rSCAN run on rhombohedral MgTi2C [#160] finished: average DOS within approximately ±0.2 eV of the Fermi level = 0.647 states/eV per atom, Fermi velocity averaged over the Fermi surface = 3.004 10⁵ m/s
GGA-PBEsol run on rhombohedral Nb2GaC [#160] finished: average DOS within approximately ±0.2 eV of the Fermi level = 0.387 states/eV per atom, Fermi velocity averaged over the Fermi surface = 4.787 10⁵ m/s
r²SCAN run on orthorhombic ZrAgInAl [#47], on the lattice of ZrZnInAl finished: average DOS within approximately ±0.2 eV of the Fermi level = 0.350 states/eV per atom, Fermi velocity averaged over the Fermi surface = 6.215 10⁵ m/s, ħω_p (directional average) = 4.786 eV, direction-averaged ρλ = 16.09 10⁻¹⁶ Ω m²
GGA-PBEsol run on YScAu2Ge2 [P3m1], +1.6% biaxial strain in the (0001) plane, other dimensions held (remark: doubtful: the average over energy may be far from the value at the Fermi level itself, and can even change the other way) finished: average DOS within approximately ±0.2 eV of the Fermi level = 0.263 states/eV per atom